Computed values

* Tl2YInI6 (space group R3): r2SCAN+rVV10 mean Bader charge on thallium atoms 0.63 e, mean Bader charge on yttrium atoms 1.97 e, mean Bader charge on indium atoms 0.66 e, mean Bader charge on iodine atoms -0.65 e
* Ca2IrPtGe4 (space group Amm2): r2SCAN mean Bader charge on calcium atoms 1.39 e, mean Bader charge on iridium atoms -1.29 e, mean Bader charge on platinum atoms -1.29 e, mean Bader charge on germanium atoms -0.05 e